Computed values

[transition-state theory on ωB97M-V//r2SCAN+rVV10] a-HfO₂ slab with 6.7 surface OH per nm², reaction O-H* + ZnEt2 → O-ZnEt* + C2H6 (ZnEt2 = diethylzinc), 1.19 nm² surface unit cell, gas-phase pressure of 10 Pa (remark: r2SCAN+rVV10 missed its lab check on sticking probabilities; one patch of a glass that a learned potential made): log₁₀ of the net reaction rate per surface site (s⁻¹) at 150 °C, side reactions ignored = 2.4, log₁₀ of the net reaction rate per surface site (s⁻¹) at 250 °C, side reactions ignored = 1.8, log₁₀ of the net reaction rate per surface site (s⁻¹) at 350 °C, side reactions ignored = 1.3, log₁₀ of the net reaction rate per surface site (s⁻¹) at 450 °C, side reactions ignored = 1.0
[transition-state theory on optB88-vdW//r2SCAN+rVV10] clean TiN(100), reaction [C3H3N2]* + Ru(EtCp)2 → EtCp* + [C3H3N2]Ru(EtCp)* (Ru(EtCp)2 = bis(ethylcyclopentadienyl)ruthenium) at a full inhibitor layer of imidazole (bound by imidazole → C3H3N2* + ½ H2; 3.9 per nm²), 1.78 nm² surface unit cell, gas-phase pressure of 10 Pa (remark: not checked against measurements; from a constrained structure, not a true saddle; other bonds change too; with estimated vibrations): Ea(from adsorbed state, 250 °C) in the Arrhenius rate law = 1.53 eV, log10 of the rate constant from the adsorbed state in s⁻¹ at 250 °C = -1.3, log10 of the reverse rate constant in s⁻¹ at 250 °C = 0.7, log10 of the forward rate per site in s⁻¹ at 250 °C, ignoring the reverse reaction = -5.5
[r2SCAN+rVV10] SiOCH model surface of methylated a-SiO₂ (2.8 Si-CH₃/nm², 1.4 OH/nm²), reaction O-H* + Ni(dmap)2 → O-Ni(dmap)* + Hdmap (Ni(dmap)2 = bis(1-dimethylamino-2-propoxo)nickel) at a full inhibitor layer of (dimethylamino)trimethylsilane (bound by SiMe3(NMe2) + H* → SiC3H9* + C2H7N; 0.7 per nm²), 1.45 nm² of surface per supercell (remark: an unconfirmed saddle; one patch of a glass that a learned potential made; the slab may have a lower form): Bader charge of the reacting H atom at the transition state = 0.64 e, Bader charge of the reacting Ni atom at the transition state = 1.16 e